DFT results

* Ti13Nb3 (#38): DFT-r2SCAN enthalpy of formation 0.07 eV per atom
* Na2CeThSe4 (P2/m): r²SCAN+rVV10 enthalpy of formation -1.82 eV per atom
* Pr2NiGa12 (#125): DFT-r2SCAN enthalpy of formation -0.45 eV per atom
* Y6Te3SeS2 (#12): r²SCAN+rVV10 enthalpy of formation -1.90 eV per atom
* Sn2SbO6 (#136): DFT-r2SCAN enthalpy of formation -1.64 eV per atom
* K2UPuO6 (#225): DFT-r2SCAN enthalpy of formation -3.03 eV per atom
* Tl3Bi2NpTe6 (#12): r²SCAN+rVV10 enthalpy of formation -0.56 eV per atom
* Cs4CuP2Cl12 (#12): r²SCAN+rVV10 enthalpy of formation -1.51 eV per atom
* SrCu2Se2 (Pnma): DFT-r2SCAN enthalpy of formation -1.01 eV per atom
* Sc4Co3Pd (#123): DFT-r2SCAN enthalpy of formation -0.46 eV per atom
* TaCu3Po4 (P-43m): r²SCAN+rVV10 enthalpy of formation -0.03 eV per atom
* Nb6Ru5Pt (#12): DFT-r2SCAN enthalpy of formation -0.31 eV per atom
* Tl5MnBr8 (C2): r²SCAN+U+rVV10 enthalpy of formation -0.93 eV per atom
* Mg8Sb (I4/mmm): DFT-r2SCAN enthalpy of formation -0.05 eV per atom
* Zr3NiPdPtAl3 (P-6): DFT-r2SCAN enthalpy of formation -0.87 eV per atom
* Ru3AuAl4 (#47): DFT-r2SCAN enthalpy of formation -0.72 eV per atom